Calculated properties

crystal & system & functional & remark & net areal density of Rh atoms added per cycle at 100 °C [atoms/nm²] \\
\hline
thermal ALD of rhodium films on Rh(111) from RhH(PF3)4, with O2 as the second reactant & doses: 10 Pa for 2 s then 100 Pa for 10 s, with 5 s purges & a mean-field microkinetic model on optB88-vdW//rev-vdW-DF2 (worse than guessing on published processes) & this model missed its lab check; unlimited, CVD-like growth from an endless supply of gas & 2.8 \\